Relaxed structures from a DFT study of these cases:
- (cyclopentadienyl)trimethoxohafnium adsorbed on a disordered RuO2 layer on Ru(0001), with 3.8 OH per nm² (a model of ruthenium's native oxide)
- the reaction O-H* + HfCp(OMe)3 → O-Hf(C5H5)(OMe)2* + MeOH (HfCp(OMe)3 = (cyclopentadienyl)trimethoxohafnium) on a disordered RuO2 layer on Ru(0001), with 3.8 OH per nm² (a model of ruthenium's native oxide)
- the reaction O-H* + HfCp(OMe)3 → O-Hf(OMe)3* + CpH (HfCp(OMe)3 = (cyclopentadienyl)trimethoxohafnium) on a disordered RuO2 layer on Ru(0001), with 3.8 OH per nm² (a model of ruthenium's native oxide)
- the reaction HfCp(OMe)3 → Hf(OMe)3* + C5H5* (HfCp(OMe)3 = (cyclopentadienyl)trimethoxohafnium) on a disordered RuO2 layer on Ru(0001), with 3.8 OH per nm² (a model of ruthenium's native oxide)
- the reaction HfCp(OMe)3 → Hf(C5H5)(OMe)2* + OMe* (HfCp(OMe)3 = (cyclopentadienyl)trimethoxohafnium) on a disordered RuO2 layer on Ru(0001), with 3.8 OH per nm² (a model of ruthenium's native oxide)

They can include metastable forms and reference structures, such as a clean host or a free molecule. Learned potentials proposed many of the starting structures, and made any amorphous part.

A slab (C8H20HfO38Ru91, net moment 6.9 μB), relaxed in r2SCAN+rVV10 with the first 25 atoms held:
158
Lattice="13.485 0 0 -6.7425 11.6784 0 0 0 30" pbc="T T F"
Ru 1.348 0.779 6
Ru 4.045 0.779 6
Ru 6.742 0.779 6
Ru 9.44 0.779 6
Ru 12.136 0.779 6
Ru 0 3.114 6
Ru 2.697 3.114 6
Ru 5.394 3.114 6
Ru 8.091 3.114 6
Ru 10.788 3.114 6
Ru -1.348 5.45 6
Ru 1.348 5.45 6
Ru 4.045 5.45 6
Ru 6.742 5.45 6
Ru 9.44 5.45 6
Ru -2.697 7.786 6
Ru 0 7.786 6
Ru 2.697 7.786 6
Ru 5.394 7.786 6
Ru 8.091 7.786 6
Ru -4.045 10.121 6
Ru -1.348 10.121 6
Ru 1.348 10.121 6
Ru 4.045 10.121 6
Ru 6.742 10.121 6
Ru 5.388 1.562 8.027
Ru 1.34 3.898 8.027
Ru 9.425 3.876 8.027
Ru -2.676 6.222 8.025
Ru -0.025 6.24 8.039
Ru 2.724 6.238 8.047
Ru 8.085 6.245 8.033
Ru -4.043 8.546 8.041
Ru -1.352 8.564 8.044
Ru 1.349 8.566 8.034
Ru 6.744 8.559 8.019
Ru -5.371 10.917 8.034
Ru -2.706 10.893 8.036
Ru 0.006 1.536 8.078
Ru 8.1 1.55 8.078
Ru 10.782 1.534 8.084
Ru 2.67 1.564 8.069
Ru -1.357 3.898 8.061
Ru 4.046 3.9 8.051
Ru 6.75 3.872 8.054
Ru 5.397 6.223 8.054
Ru 4.071 8.597 8.069
Ru -0.003 10.896 8.06
Ru 2.715 10.887 8.1
Ru 5.393 10.92 8.067
Ru 9.435 5.415 10.025
Ru 1.342 5.522 10.024
Ru 6.671 0.748 10.106
Ru 4.04 0.871 10.107
Ru 5.387 3.087 10.114
Ru 10.738 3.09 10.066
Ru -0.022 3.181 10.077
Ru 2.625 3.174 10.123
Ru 6.76 5.41 10.076
Ru 4.088 5.465 10.143
Ru -2.699 7.72 10.088
Ru 5.414 7.711 10.142
Ru -0.027 7.8 10.11
Ru 2.768 7.798 10.095
Ru 8.159 7.782 10.129
Ru 1.246 10.025 10.14
Ru -3.977 10.052 10.11
Ru -1.306 10.121 10.133
Ru 6.826 10.252 10.052
Ru 1.322 0.83 10.218
Ru 12.177 0.839 10.22
Ru 9.425 0.856 10.233
Ru 8.108 3.037 10.161
Ru -1.308 5.441 10.223
Ru 4.249 10.069 10.284
O 2.589 10.746 11.396
O -0.633 4.207 11.783
O 8.929 2.105 11.946
O 9.483 5.003 11.928
O -2.793 9.779 11.852
O 6.496 0.51 12.013
O 4.013 1.313 11.986
O 6.703 5.105 12.035
O 1.161 6.059 11.984
O 2.305 3.458 12.087
O 5.604 7.487 12.073
O 8.439 7.631 12.149
O 2.958 7.948 12.074
O 1.357 1.028 12.241
O 12.01 1.191 12.216
Ru 6.817 8.96 12.239
O 5.099 10.019 12.228
Ru -3.884 11.497 12.347
Ru 4.179 3.246 12.384
O 4.11 5.295 12.36
Ru 6.557 11.403 12.351
Ru 6.967 2.304 12.656
Ru -0.324 7.416 12.667
Ru -3.025 7.912 12.652
Ru 1.645 9.332 12.651
Ru -2.191 5.348 12.762
Ru -0.873 10.344 12.75
O -5.383 10.267 12.885
Ru 0.884 4.497 13.125
Ru 8.142 5.797 13.123
Ru 2.629 6.431 13.242
Ru 5.704 6.067 13.442
O 5.378 2.647 13.649
O -1.471 8.616 13.606
O 10.975 3.594 13.664
O 7.932 3.905 13.703
O -0.548 5.75 13.794
O -3.465 6.385 13.82
O 1.242 7.802 13.816
O 0.7 10.51 13.776
Ru 9.314 2.59 13.947
O 0.242 2.964 13.905
O -2.445 11.228 13.864
Ru 12.165 1.998 14.035
H 4.593 0.446 14.095
H 7.811 0.438 14.107
O 7.711 1.405 14.31
O 7.174 6.911 14.349
O 13.107 0.23 14.395
O 4.2 7.012 14.457
H 3.628 10.383 14.528
O 10.481 1.118 14.587
O 2.269 4.883 14.597
H 5.637 3.953 14.703
H 5.745 11.338 14.874
O 5.538 4.89 14.952
H 4.157 6.484 15.271
H 1.793 5.231 15.363
H 4.718 9.37 15.502
C 3.827 10.007 15.545
H 9.431 4.963 15.887
H 2.985 9.378 15.852
O 9.351 2.897 15.959
H -0.888 4.375 16.035
O -1.258 2.341 16.102
H 7.81 4.275 16.131
H 0.524 3.332 16.357
C 8.866 4.172 16.387
O 4.019 11.056 16.459
C -0.539 3.48 16.559
Hf 10.546 1.317 16.689
H 8.999 4.263 17.464
H -0.695 3.602 17.63
H 8.327 2.456 18.623
C 9.293 1.993 18.762
C 10.537 2.66 18.84
H 10.695 3.726 18.777
H 2.045 11.501 18.835
C 9.532 0.603 18.882
C 10.921 0.413 19.049
C 11.543 1.676 19.01
H -0.881 1.856 19.092
H 4.681 11.14 19.109

A slab (C8H20HfO38Ru91, net moment 6.9 μB), relaxed in r2SCAN+rVV10 with the first 25 atoms held:
158
Lattice="13.485 0 0 -6.7425 11.6784 0 0 0 30" pbc="T T F"
Ru 1.348 0.779 6
Ru 4.045 0.779 6
Ru 6.742 0.779 6
Ru 9.44 0.779 6
Ru 12.136 0.779 6
Ru 0 3.114 6
Ru 2.697 3.114 6
Ru 5.394 3.114 6
Ru 8.091 3.114 6
Ru 10.788 3.114 6
Ru -1.348 5.45 6
Ru 1.348 5.45 6
Ru 4.045 5.45 6
Ru 6.742 5.45 6
Ru 9.44 5.45 6
Ru -2.697 7.786 6
Ru 0 7.786 6
Ru 2.697 7.786 6
Ru 5.394 7.786 6
Ru 8.091 7.786 6
Ru -4.045 10.121 6
Ru -1.348 10.121 6
Ru 1.348 10.121 6
Ru 4.045 10.121 6
Ru 6.742 10.121 6
Ru 5.387 1.562 8.026
Ru 1.34 3.899 8.027
Ru 9.425 3.875 8.026
Ru -2.675 6.223 8.024
Ru -0.025 6.24 8.04
Ru 2.724 6.238 8.048
Ru 8.084 6.244 8.034
Ru -4.043 8.546 8.042
Ru -1.352 8.565 8.044
Ru 1.349 8.566 8.035
Ru 6.744 8.557 8.017
Ru -5.37 10.918 8.031
Ru -2.707 10.893 8.036
Ru 0.009 1.535 8.078
Ru 10.781 1.533 8.084
Ru 2.669 1.564 8.07
Ru 8.102 1.55 8.079
Ru -1.358 3.898 8.061
Ru 4.044 3.901 8.052
Ru 6.751 3.872 8.055
Ru 5.397 6.222 8.055
Ru 4.07 8.597 8.069
Ru -0.003 10.896 8.059
Ru 2.715 10.886 8.101
Ru 5.391 10.917 8.063
Ru 9.434 5.416 10.022
Ru 1.34 5.523 10.027
Ru 6.826 10.244 10.043
Ru 6.672 0.749 10.103
Ru 4.04 0.872 10.109
Ru 5.386 3.088 10.111
Ru 10.737 3.09 10.066
Ru -0.024 3.182 10.076
Ru 2.62 3.173 10.13
Ru 6.759 5.409 10.081
Ru 4.087 5.467 10.145
Ru -2.7 7.722 10.088
Ru 5.417 7.715 10.142
Ru -0.027 7.8 10.111
Ru 2.768 7.797 10.096
Ru 8.159 7.783 10.13
Ru 1.246 10.025 10.141
Ru -3.974 10.053 10.11
Ru -1.306 10.123 10.133
Ru 1.321 0.831 10.234
Ru 12.174 0.841 10.208
Ru 9.427 0.856 10.237
Ru 8.107 3.036 10.167
Ru -1.309 5.442 10.222
Ru 4.247 10.07 10.284
O 2.589 10.743 11.395
O -0.643 4.209 11.783
O 9.482 5.017 11.922
O -2.792 9.785 11.853
O 6.5 0.527 12.009
O 4.015 1.323 11.987
O 8.949 2.097 11.951
O 6.703 5.099 12.047
O 1.154 6.053 11.991
O 2.287 3.466 12.093
O 5.612 7.496 12.074
O 2.951 7.945 12.078
O 12.034 1.205 12.183
O 8.438 7.63 12.15
Ru 6.827 8.969 12.238
O 5.116 10.038 12.232
O 1.367 1.054 12.251
Ru 6.578 11.423 12.33
Ru -3.879 11.504 12.344
Ru 4.166 3.262 12.378
O 4.104 5.306 12.359
Ru 6.98 2.331 12.633
Ru -0.327 7.422 12.669
Ru -3.027 7.919 12.654
Ru 1.643 9.334 12.653
Ru -0.871 10.357 12.749
Ru -2.196 5.361 12.758
O -5.373 10.276 12.887
Ru 0.863 4.49 13.133
Ru 8.148 5.789 13.135
Ru 2.62 6.429 13.246
Ru 5.703 6.076 13.446
O 5.392 2.676 13.623
O 10.947 3.591 13.63
O -1.471 8.628 13.604
O 7.975 3.9 13.708
O -0.558 5.76 13.791
O -3.464 6.393 13.82
O 1.235 7.808 13.82
O 0.704 10.523 13.775
O 0.171 2.985 13.948
O -2.435 11.243 13.868
Ru 12.081 2.007 14.034
Ru 9.337 2.543 13.973
H 4.602 0.464 14.086
H 7.778 0.46 14.131
O 7.682 1.438 14.279
O 13.093 0.247 14.36
O 7.178 6.91 14.353
O 10.453 0.843 14.469
O 4.195 7.029 14.457
O 2.27 4.865 14.587
H 5.66 3.968 14.708
H 5.681 11.322 14.713
O 5.521 4.901 14.951
H 4.153 6.507 15.274
H 1.814 5.186 15.376
O 11.939 2.398 15.999
O 9.392 2.906 16.007
H -2.036 4.421 15.961
H 5.098 9.846 16.05
H -0.313 4.029 16.192
H 8.051 4.476 16.168
H 7.338 2.851 16.342
H 0.189 10.804 16.301
C -1.336 3.728 16.435
Hf 10.237 1.011 16.457
C 8.206 3.474 16.569
O 8.406 0.487 16.692
H 13.328 0.256 16.892
C 4.863 10.527 16.858
C 0.534 11.464 17.103
C 5.657 11.599 17.324
H 6.466 0.479 17.353
H -1.474 3.765 17.52
H 2.902 9.741 17.555
H 8.341 3.53 17.652
C 3.713 10.443 17.678
H 0.751 10.852 17.989
C 11.728 0.515 18.419
C 3.79 11.464 18.648
H 12.085 1.356 18.997
H 3.05 11.671 19.407

A slab (C8H20HfO38Ru91, net moment 2.5 μB), relaxed in r2SCAN+rVV10 with the first 25 atoms held:
158
Lattice="13.485 0 0 -6.7425 11.6784 0 0 0 30" pbc="T T F"
Ru 1.348 0.779 6
Ru 4.045 0.779 6
Ru 6.742 0.779 6
Ru 9.44 0.779 6
Ru 12.136 0.779 6
Ru 0 3.114 6
Ru 2.697 3.114 6
Ru 5.394 3.114 6
Ru 8.091 3.114 6
Ru 10.788 3.114 6
Ru -1.348 5.45 6
Ru 1.348 5.45 6
Ru 4.045 5.45 6
Ru 6.742 5.45 6
Ru 9.44 5.45 6
Ru -2.697 7.786 6
Ru 0 7.786 6
Ru 2.697 7.786 6
Ru 5.394 7.786 6
Ru 8.091 7.786 6
Ru -4.045 10.121 6
Ru -1.348 10.121 6
Ru 1.348 10.121 6
Ru 4.045 10.121 6
Ru 6.742 10.121 6
Ru 5.384 1.561 8.032
Ru 1.339 3.898 8.028
Ru 4.038 3.901 8.043
Ru 9.429 3.88 8.016
Ru -2.681 6.225 8.021
Ru -0.02 6.244 8.035
Ru 2.727 6.232 8.046
Ru -4.044 8.546 8.042
Ru 1.349 8.569 8.032
Ru 6.746 8.56 8.017
Ru -5.374 10.918 8.04
Ru -2.702 10.891 8.042
Ru 0.006 1.539 8.068
Ru 8.097 1.548 8.067
Ru 10.782 1.542 8.072
Ru 2.67 1.564 8.075
Ru -1.359 3.894 8.057
Ru 6.744 3.88 8.063
Ru 5.409 6.21 8.068
Ru 8.076 6.239 8.053
Ru -1.347 8.57 8.051
Ru 4.074 8.594 8.062
Ru -0.003 10.892 8.06
Ru 2.712 10.886 8.101
Ru 5.392 10.915 8.071
Ru 9.437 5.421 10.033
Ru 1.344 5.526 10.028
Ru 6.68 0.751 10.11
Ru 4.036 0.874 10.121
Ru 5.381 3.089 10.112
Ru 8.095 3.056 10.122
Ru 10.739 3.091 10.056
Ru -0.029 3.186 10.075
Ru 2.611 3.171 10.134
Ru 6.772 5.373 10.14
Ru -2.691 7.735 10.087
Ru 5.425 7.699 10.133
Ru -0.016 7.795 10.114
Ru 2.769 7.792 10.081
Ru 8.167 7.781 10.135
Ru 1.246 10.026 10.148
Ru -3.996 10.066 10.105
Ru 6.823 10.255 10.064
Ru 1.311 0.831 10.216
Ru 9.433 0.846 10.199
Ru 12.169 0.811 10.181
Ru -1.304 5.439 10.173
Ru 4.099 5.458 10.152
Ru -1.304 10.124 10.161
Ru 4.252 10.053 10.281
O 2.602 10.761 11.388
O -0.615 4.252 11.767
O -2.717 9.876 11.824
O 8.896 2.16 11.938
O 9.509 5.085 11.943
O 6.555 0.549 12.034
O 4.008 1.317 12.009
O 1.202 6.069 11.993
O 5.707 7.389 12.034
O 2.967 7.962 12.034
O 2.259 3.459 12.099
O 11.903 1.126 12.21
O 6.858 4.925 12.244
O 8.449 7.662 12.151
Ru 6.824 8.938 12.244
O 5.081 9.962 12.233
O 1.301 1.011 12.251
Ru 4.135 3.268 12.372
O 4.165 5.28 12.352
Ru 6.522 11.367 12.383
Ru -3.905 11.51 12.351
Ru 6.878 2.404 12.495
Ru -2.986 8.025 12.631
Ru -2.148 5.484 12.712
Ru -0.255 7.466 12.673
Ru 1.684 9.357 12.668
Ru -0.81 10.429 12.796
O -5.398 10.269 12.908
Ru 0.861 4.518 13.133
Ru 8.266 5.876 13.234
Ru 2.706 6.434 13.239
O 11.011 3.691 13.384
Ru 5.769 6.068 13.478
O 5.4 2.825 13.599
O -1.417 8.68 13.585
Ru 12.068 2.084 13.846
Ru 9.345 2.739 13.789
O -0.529 5.809 13.777
O -3.385 6.521 13.821
O 1.317 7.815 13.82
O 0.767 10.551 13.802
O -2.469 11.224 13.879
H 7.787 0.679 14.115
O 0.128 2.993 14.058
H 4.514 0.427 14.202
O 7.695 1.652 14.226
O 8.374 4.215 14.189
O 4.245 6.979 14.227
O 12.893 0.269 14.395
O 2.336 4.853 14.531
O 7.172 7.06 14.466
H 5.466 11.402 14.805
O 10.572 1.871 14.936
H 6.105 4.175 15.196
O 5.851 5.106 15.239
H 1.985 5.147 15.381
H -4.742 9.109 15.393
H 4.682 7.511 15.533
H 10.277 4.72 16.079
O 5.168 7.779 16.373
C -4.899 8.687 16.376
O 8.307 5.015 16.595
Hf 7.101 6.544 16.623
H -3.262 7.198 16.55
H 9.445 3.329 16.812
C 9.534 4.423 16.833
C -4.12 7.685 16.989
H 3.381 8.572 17.04
H 6.765 9.757 17.066
C 7.539 9.033 17.261
C 4.201 7.952 17.409
H 4.699 4.235 17.7
H 9.93 4.701 17.819
H 3.829 6.987 17.757
H 6.364 3.721 18.033
O 6.04 5.761 18.084
H 4.687 8.453 18.245
C 5.592 4.456 18.3
C 8.799 7.409 18.258
C 7.671 8.246 18.424
H 9.15 6.676 18.969
H 7.016 8.251 19.282
H 5.335 4.315 19.356

A slab (C8H20HfO38Ru91, net moment 6.9 μB), relaxed in r2SCAN+rVV10 with the first 25 atoms held:
158
Lattice="13.485 0 0 -6.7425 11.6784 0 0 0 30" pbc="T T F"
Ru 1.348 0.779 6
Ru 4.045 0.779 6
Ru 6.742 0.779 6
Ru 9.44 0.779 6
Ru 12.136 0.779 6
Ru 0 3.114 6
Ru 2.697 3.114 6
Ru 5.394 3.114 6
Ru 8.091 3.114 6
Ru 10.788 3.114 6
Ru -1.348 5.45 6
Ru 1.348 5.45 6
Ru 4.045 5.45 6
Ru 6.742 5.45 6
Ru 9.44 5.45 6
Ru -2.697 7.786 6
Ru 0 7.786 6
Ru 2.697 7.786 6
Ru 5.394 7.786 6
Ru 8.091 7.786 6
Ru -4.045 10.121 6
Ru -1.348 10.121 6
Ru 1.348 10.121 6
Ru 4.045 10.121 6
Ru 6.742 10.121 6
Ru 5.387 1.562 8.027
Ru 1.34 3.898 8.026
Ru 9.425 3.876 8.027
Ru -2.675 6.222 8.026
Ru -0.025 6.24 8.039
Ru 2.724 6.238 8.047
Ru 8.085 6.245 8.034
Ru -4.043 8.546 8.042
Ru -1.353 8.564 8.044
Ru 1.349 8.566 8.034
Ru 6.744 8.558 8.019
Ru -5.371 10.917 8.033
Ru -2.707 10.893 8.036
Ru 0.007 1.535 8.078
Ru 8.1 1.55 8.077
Ru 10.782 1.534 8.084
Ru 2.67 1.564 8.069
Ru -1.357 3.898 8.061
Ru 4.045 3.9 8.052
Ru 6.75 3.872 8.054
Ru 5.397 6.223 8.054
Ru 4.071 8.597 8.069
Ru -0.003 10.897 8.059
Ru 2.715 10.886 8.099
Ru 5.392 10.92 8.068
Ru 9.435 5.415 10.026
Ru 1.342 5.522 10.024
Ru 6.671 0.748 10.105
Ru 4.039 0.871 10.108
Ru 5.387 3.087 10.114
Ru 10.738 3.09 10.066
Ru -0.022 3.181 10.076
Ru 2.625 3.174 10.124
Ru 6.76 5.41 10.078
Ru 4.087 5.466 10.143
Ru -2.699 7.72 10.088
Ru 5.416 7.712 10.143
Ru -0.027 7.8 10.109
Ru 2.769 7.798 10.094
Ru 8.158 7.783 10.131
Ru 1.247 10.026 10.138
Ru -3.975 10.052 10.111
Ru -1.305 10.122 10.132
Ru 6.827 10.247 10.05
Ru 1.321 0.828 10.22
Ru 12.177 0.84 10.218
Ru 9.425 0.855 10.233
Ru 8.107 3.037 10.16
Ru -1.308 5.441 10.224
Ru 4.248 10.07 10.285
O 2.588 10.746 11.395
O -0.63 4.206 11.786
O 8.93 2.104 11.942
O 9.482 5.006 11.928
O -2.798 9.778 11.854
O 6.496 0.514 12.013
O 4.012 1.314 11.986
O 6.705 5.105 12.039
O 1.161 6.063 11.982
O 2.303 3.461 12.088
O 5.604 7.487 12.077
O 2.958 7.949 12.073
O 1.356 1.031 12.241
O 12.018 1.2 12.212
O 8.436 7.629 12.152
Ru 6.817 8.962 12.24
O 5.099 10.021 12.233
Ru -3.885 11.498 12.347
Ru 4.177 3.248 12.384
O 4.11 5.297 12.362
Ru 6.556 11.405 12.353
Ru 1.642 9.332 12.646
Ru 6.968 2.307 12.656
Ru -0.327 7.419 12.665
Ru -3.027 7.912 12.654
Ru -0.875 10.347 12.75
Ru -2.192 5.348 12.762
O -5.384 10.268 12.887
Ru 0.884 4.503 13.126
Ru 8.143 5.794 13.13
Ru 2.627 6.434 13.24
Ru 5.704 6.069 13.444
O 5.377 2.648 13.65
O -1.473 8.618 13.607
O 10.971 3.592 13.662
O 7.943 3.904 13.709
O -0.549 5.754 13.793
O -3.464 6.384 13.824
O 1.24 7.805 13.814
O 0.702 10.511 13.772
Ru 9.321 2.575 13.941
O 0.241 2.978 13.924
O -2.444 11.232 13.866
Ru 12.172 1.998 14.036
H 7.807 0.435 14.102
H 4.594 0.452 14.09
O 7.711 1.402 14.307
O 13.115 0.242 14.37
O 7.174 6.906 14.357
O 10.471 1.073 14.543
O 4.197 7.009 14.465
O 2.269 4.892 14.6
H 5.62 3.952 14.697
H 5.742 11.39 14.908
O 5.529 4.889 14.952
H 4.153 6.454 15.261
H 1.792 5.248 15.362
H 4.554 9.087 15.744
O 9.396 2.828 15.952
H -1.402 4.428 16.03
H 9.188 4.887 16.005
O -1.252 2.361 16.117
H 7.677 3.974 16.161
H 0.232 3.761 16.287
O 4.616 11.073 16.275
C 8.732 3.993 16.439
C -0.824 3.651 16.538
Hf 10.64 1.196 16.615
C 4.813 9.721 16.598
H 5.863 9.541 16.855
H 8.825 4.034 17.523
H 4.191 9.424 17.451
H -0.952 3.738 17.618
H 8.195 1.954 18.413
C 9.196 1.6 18.61
H 2.211 11.062 18.55
C 9.596 0.242 18.68
C 10.342 2.401 18.821
H 10.374 3.48 18.828
C 10.984 0.213 18.952
C 11.445 1.54 19.027
H 4.852 11.007 19.034
H -1.018 1.843 19.196

A slab (C8H20HfO38Ru91, net moment 4.1 μB), relaxed in r2SCAN+rVV10 with the first 25 atoms held:
158
Lattice="13.485 0 0 -6.7425 11.6784 0 0 0 30" pbc="T T F"
Ru 1.348 0.779 6
Ru 4.045 0.779 6
Ru 6.742 0.779 6
Ru 9.44 0.779 6
Ru 12.136 0.779 6
Ru 0 3.114 6
Ru 2.697 3.114 6
Ru 5.394 3.114 6
Ru 8.091 3.114 6
Ru 10.788 3.114 6
Ru -1.348 5.45 6
Ru 1.348 5.45 6
Ru 4.045 5.45 6
Ru 6.742 5.45 6
Ru 9.44 5.45 6
Ru -2.697 7.786 6
Ru 0 7.786 6
Ru 2.697 7.786 6
Ru 5.394 7.786 6
Ru 8.091 7.786 6
Ru -4.045 10.121 6
Ru -1.348 10.121 6
Ru 1.348 10.121 6
Ru 4.045 10.121 6
Ru 6.742 10.121 6
Ru 5.385 1.561 8.031
Ru 1.339 3.9 8.027
Ru 4.038 3.901 8.041
Ru 9.431 3.88 8.015
Ru -2.68 6.226 8.022
Ru -0.018 6.244 8.036
Ru 2.727 6.233 8.047
Ru -4.044 8.545 8.043
Ru 1.35 8.568 8.034
Ru 6.747 8.558 8.019
Ru -5.373 10.918 8.04
Ru -2.702 10.89 8.041
Ru 0.007 1.537 8.068
Ru 8.097 1.548 8.067
Ru 10.781 1.543 8.071
Ru 2.667 1.563 8.074
Ru -1.359 3.895 8.055
Ru 6.744 3.881 8.061
Ru 5.41 6.21 8.069
Ru 8.075 6.239 8.054
Ru -1.347 8.569 8.052
Ru 4.074 8.593 8.063
Ru -0.002 10.893 8.06
Ru 2.713 10.885 8.102
Ru 5.392 10.915 8.069
Ru 9.438 5.422 10.033
Ru 1.346 5.529 10.032
Ru 6.679 0.753 10.112
Ru 4.036 0.873 10.113
Ru 5.383 3.089 10.11
Ru 8.098 3.058 10.117
Ru 10.74 3.092 10.054
Ru -0.03 3.187 10.073
Ru 2.608 3.171 10.128
Ru 6.775 5.367 10.14
Ru -2.689 7.736 10.091
Ru 5.428 7.697 10.139
Ru -0.016 7.797 10.116
Ru 2.772 7.792 10.086
Ru 8.169 7.78 10.14
Ru 1.248 10.027 10.148
Ru -3.991 10.065 10.108
Ru 6.822 10.254 10.061
Ru 1.308 0.834 10.23
Ru 9.432 0.847 10.199
Ru 12.167 0.812 10.177
Ru -1.301 5.438 10.168
Ru 4.101 5.457 10.152
Ru -1.303 10.125 10.159
Ru 4.253 10.055 10.279
O 2.605 10.763 11.387
O -0.601 4.259 11.764
O -2.715 9.882 11.83
O 8.873 2.159 11.935
O 9.504 5.088 11.94
O 6.559 0.563 12.036
O 4.004 1.32 11.997
O 1.209 6.085 12.001
O 5.705 7.396 12.045
O 2.976 7.97 12.043
O 2.256 3.473 12.098
O 11.899 1.128 12.204
O 8.439 7.659 12.163
Ru 6.826 8.944 12.241
O 5.084 9.972 12.231
O 1.3 1.03 12.261
O 6.879 4.879 12.253
Ru -3.909 11.514 12.341
Ru 4.126 3.267 12.359
O 4.174 5.284 12.356
Ru 6.527 11.378 12.378
Ru 6.857 2.444 12.48
Ru -2.993 8.032 12.64
Ru -2.148 5.485 12.7
Ru -0.252 7.481 12.68
Ru 1.69 9.366 12.671
Ru -0.804 10.433 12.789
O -5.396 10.276 12.911
Ru 0.861 4.529 13.135
Ru 8.271 5.863 13.248
O 11.004 3.68 13.342
Ru 2.713 6.449 13.252
Ru 5.769 6.055 13.444
O 5.363 2.814 13.621
O -1.42 8.689 13.596
Ru 12.069 2.091 13.831
Ru 9.322 2.752 13.765
O -0.535 5.814 13.778
O -3.382 6.515 13.818
O 1.324 7.826 13.833
O 0.769 10.56 13.804
O -2.437 11.266 13.874
H 4.561 0.488 14.131
H 7.756 0.717 14.098
O 0.129 3.003 14.064
O 7.663 1.687 14.223
O 8.406 4.241 14.268
O 4.264 6.968 14.269
O 12.858 0.251 14.4
O 7.177 6.99 14.539
O 2.317 4.878 14.557
H 5.367 11.412 14.726
O 10.548 1.889 14.903
H 5.805 3.98 15.037
H -3.845 9.677 14.974
O 5.858 4.936 15.186
H 1.926 5.192 15.382
H 4.702 7.433 15.529
C -4.201 9.147 15.845
H -2.935 5.194 15.948
H 7.122 9.725 15.88
C 7.933 9.17 16.33
O 5.21 7.596 16.422
Hf 6.946 6.168 16.499
H -2.408 8.122 16.577
O 8.667 5.381 16.744
C -3.453 8.369 16.692
H 9.899 3.75 16.762
C 9.95 4.843 16.794
H 3.321 7.524 17.276
C 4.294 7.995 17.436
H 4.171 9.081 17.424
C 7.855 8.36 17.494
H 10.451 5.133 17.725
C -4.315 7.903 17.745
H 4.056 4.982 17.979
O 6.064 5.458 18.071
H 7.052 8.377 18.22
H 4.681 7.681 18.405
C 4.929 4.876 18.635
H -4.007 7.313 18.596
H 5.093 3.808 18.809
H 4.694 5.342 19.599
